Computed values

Formula  Space group  Case  Functional  Remark  Result
RhAl  Pm-3m  La on Rh's site  optB86b-vdW on r²SCAN geometries  not checked against measurements; may not be converged with the cell's size  solution energy of La relative to bulk La and bulk Rh 5.85 eV
orthorhombic TiSi2  Fddd  Ti-site Cd  optB86b-vdW on r²SCAN geometries  not checked against measurements  solution energy of Cd relative to bulk Cd and bulk Ti 3.99 eV
cubic RuTi  Pm-3m  carbon trapped by the titanium vacancy, C with 4 Ru and 1 Ti neighbors, incl. vacancy formation, μ_C from CH4 with H2 released, μ_Ti from pure Ti  RPBE on rescaled r²SCAN geometries  not checked against measurements  dissolution energy neglecting zero-point vibrations 5.91 eV; zero-point-corrected dissolution energy (zero-point term from r²SCAN) 5.34 eV
hexagonal Ti5Si3  P6_3/mcm  Ti-site Os, most stable of the symmetry-inequivalent sites  r²SCAN  not checked against measurements  solution energy of Os relative to bulk Os and bulk Ti 0.16 eV
hexagonal WC  P-6m2  W-site Os  PBEsol on r²SCAN geometries  not checked against measurements  solution energy of Os relative to bulk Os and bulk W 1.05 eV
interstitially incorporated Bi in amorphous Ti38B25N37  -  seeded in the largest open-volume sites and relaxed, site-averaged  r²SCAN  not checked against measurements; a learned potential made the glass  heat of solution relative to bulk Bi 3.47 eV
trigonal W2C  P-31m  W-site Cd, element-rich limits at μ_i = μ_i(pure element) or where a vacancy formation energy reaches zero, other compounds neglected  r²SCAN  not checked against measurements  solution energy of Cd under W-rich conditions, relative to bulk Cd 2.54 eV; solution energy of Cd under C-rich conditions, relative to bulk Cd 2.50 eV
hexagonal Pd2Si  P-62m  Si-site Na, most stable of the symmetry-inequivalent sites, chemical-potential limits from the pure elements or the onset of spontaneous vacancies, other compounds neglected  PBEsol on r²SCAN geometries  not checked against measurements  solution energy of Na under Pd-rich conditions, relative to bulk Na 0.13 eV; solution energy of Na under Si-rich conditions, relative to bulk Na 2.42 eV
hexagonal Zr  P6_3/mmc  substitutional Ca dopant  optB86b-vdW on r²SCAN geometries  not checked against measurements  dissolution energy of Ca, referenced to bulk Ca 0.94 eV
hexagonal TaSi2  P6_222  phosphorus trapped by the tantalum vacancy, P with 7 Si and 2 Ta neighbors, incl. vacancy formation, μ_P from PH3 with H2 released, μ_Ta from pure Ta  PBEsol on rescaled r²SCAN geometries  not checked against measurements  dissolution energy neglecting zero-point vibrations 3.98 eV; zero-point-corrected dissolution energy (zero-point term from r²SCAN) 3.79 eV
interstitial Ge solute atom in amorphous Si:H with c_H = 10 at.%  -  total charge +2, E_F halfway between the band edges, sample mean over cells with the metal at each cell's lowest-energy site  r²SCAN+rVV10 on r²SCAN geometries  not checked against measurements; a learned potential made the glass; charge or spin leaves the guest in some cells  heat of solution relative to bulk Ge 0.56 eV; solution energy relative to a free Ge atom -3.50 eV
tetragonal Ta4N5  I4/m  hydrogen trapped by the nitrogen vacancy, energetically preferred N site, H adjacent to 5 Ta, includes forming the vacancy, H2 gas as the hydrogen source, removed atom going to pure nitrogen  RPBE on rescaled r²SCAN geometries  not checked against measurements  dissolution energy neglecting zero-point vibrations 2.18 eV; zero-point-corrected dissolution energy (zero-point term from r²SCAN) 2.21 eV
cubic TiC  Fm-3m  S interstitial defect, energetically preferred kick-out site, S on the C site with the C atom pushed off-lattice, S coordinated by 6 Ti, H2S as S source, H2 as by-product  r²SCAN  not checked against measurements; the lowest interstitial has a host atom off its site, which may take a high barrier to reach; in the undisturbed crystal it would dissolve less, bind to vacancies much more strongly and perhaps move faster  dissolution energy neglecting zero-point vibrations 3.28 eV; zero-point-corrected energy of solution ΔE_sol 3.22 eV
Mo  Im-3m  K on Mo's site  RPBE on r²SCAN geometries  not checked against measurements  dissolution energy of K, referenced to bulk K 6.57 eV
orthorhombic ZrSi2  Cmcm  Co interstitial defect  r²SCAN  not checked against measurements  dissolution energy of Co, referenced to bulk Co -1.26 eV
trigonal Ta2C  P-3m1  C-site Bi  PBEsol on r²SCAN geometries  not checked against measurements  heat of solution of bismuth (references: bulk Bi, diamond-phase carbon) 10.74 eV
interstitially incorporated Rh in amorphous Na2Si2O5  -  net charge 0, mean of per-cell minimum-energy sites  DD-PBE0 on r²SCAN geometries  not checked against measurements; a learned potential made the glass  solution energy relative to a free Rh atom -1.18 eV
amorphous GeSe2  -  one triplet O2 molecule, at one cell's lowest site, centred 3.42 Å from the nearest atom of the undisturbed glass, closest contact O to Se 3.30 Å  r²SCAN on r²SCAN+rVV10 geometries  not checked against measurements; a learned potential made the glass; the search can miss sites where the gas takes an electron or reacts  incorporation energy E_inc (free-gas reference, negative means bound) -0.07 eV
interstitially incorporated Ni in amorphous Y2O3  -  total charge -1, E_F halfway between the band edges, sample mean over cells with the metal at each cell's lowest-energy site  DD-PBE0 on r²SCAN geometries  not checked against measurements; a learned potential made the glass; charge or spin leaves the guest in some cells; the glass settled further in some cells  solution energy relative to a free Ni atom -0.33 eV
orthorhombic Ni2Si  Pnma  Si-site Zn  optB86b-vdW on r²SCAN geometries  not checked against measurements  solution energy of Zn relative to bulk Zn and bulk Si 0.76 eV
NbB2  P6/mmm  F trapped at a vacancy of B, F next to 1 B, including the vacancy's formation, F taken from F2 gas, removed B referred to the pure element  r²SCAN+rVV10 on rescaled r²SCAN geometries  not checked against measurements; the real crystal is probably full of vacancies, unlike this ideal one  dissolution energy neglecting zero-point vibrations 1.21 eV; zero-point-corrected dissolution energy (zero-point term from r²SCAN) 1.25 eV
IrO2  P42/mnm  interstitial Mg  optB86b-vdW on r²SCAN geometries  not checked against measurements  dissolution energy of Mg, referenced to bulk Mg -0.48 eV
interstitially incorporated Ni in amorphous Zn2SiO4  -  net charge 0, mean of per-cell minimum-energy sites  r²SCAN  not checked against measurements; a learned potential made the glass; charge or spin leaves the guest in some cells  heat of solution relative to bulk Ni 1.46 eV; solution energy relative to a free Ni atom -3.13 eV
interstitially incorporated Rh in amorphous Al3O3N  -  net charge 0, mean of per-cell minimum-energy sites  HSE06 on r²SCAN geometries  not checked against measurements; a learned potential made the glass  solution energy relative to a free Rh atom -1.80 eV